Computed values

[PET-OMAD-S (machine-learned potential)] tetragonal Ti₃RhPt₂ (space group P4/mmm): E_f = -0.9 eV atom⁻¹
[r²SCAN] hexagonal Mg₃RuPd₂Sn₃ (space group P6̄2m), (101̄0)-oriented surface, d_slab = 6.6 Å: work function = 4.3 eV
[WC] alpha-AgGaO₂, Hg_Ag, doped with 25% mercury: computed E_LUMO − E_HOMO = 0.000 eV
[HISS+SOC] orthorhombic WNiAl (space group Cmmm): density of electronic states g(E) within roughly 0.2 eV on either side of the Fermi level = 0.347 states/eV per atom
[r²SCAN] tetragonal BaCaTe₄ (space group P4/nbm), (100)-oriented surface, d_slab = 3.4 Å: ionization potential = 4.7 eV
[r²SCAN] rhombohedral AgNCO (space group R3̄), Fe_Ag, 1 out of 6: substitutional energy = 0.3 eV
[GGA-PBEsol] lime (CaO), Sc_Ca, doped with 12.5% scandium: computed largest eigenvalue gap in the neighborhood of the Fermi level = 3.215 eV, computed E_LUMO − E_HOMO = 0.000 eV; vs measured: undoped CaO (rock-salt, Fm-3m): band gap 7.09 eV
[HSE] tetragonal Cs₂Lu₂Bi₂S (space group I4/mmm), neutral V_Cs, vs. pure elements, 35 atoms/cell (remark: doubtful: it includes the strain energy of another functional's geometry): ΔE_f = 1.8 eV